First-principles data

Formula & Case & Theory & Remark & Solution energy (taking up hexagonal Nd2O3 and giving off monoclinic HfO2) [eV per Nd] & Doping-induced shift of the dopant-side vacuum level relative to the far-side vacuum level [eV] \\
\hline
free-standing (-111) slab of monoclinic (P21/c) HfO$_{2}$ with 6 cation layers & clean surfaces, 2 Nd substituting for Hf and 1 O vacancy per 44 Å² cell, dopants in the subsurface (second) cation layer & PBEsol on r2SCAN+rVV10 geometries & not checked against measurements & 0.547 & 0.05 \\